First-principles data

- V2H (divanadium hydride) [Ibam]: r2SCAN meta-GGA magnetization M 0.0 Bohr magnetons per atom